1. HfO2(-111) (monoclinic, fluorinated surface, 18.3 F/nm²), reaction Hf(acac)4* → Hf vacancy + Hf(acac)4(g) at a top Hf atom (originally bonded to 6 F; already out on the surface, 6.3 Å from its lattice site), after surface restructuring, in a cell of 1.31 nm²: rev-vdW-DF2//r2SCAN+rVV10 (remark: not checked against measurements; a state may be metastable; crowded by its periodic images; the surface has many rebuilt forms, and lower ones may exist; the surface is metastable, as it has a lower form) desorption energy of the etch product 2.90 eV